First-principles data

According to PBE0-D3(BJ), the gas-phase reaction P(SiH3)3 → P(SiH3)2 + SiH3 has a P-Si distance to the leaving ligand in the reactant of 2.247 Å, a total Wiberg-Mayer bond order to the leaving ligand of 0.99, a relaxed force constant of the bond that breaks of 188 N/m, a Bader charge on the leaving ligand in the reactant of 0.56 e and an electronic dissociation energy to unrelaxed fragments of 315 kJ/mol.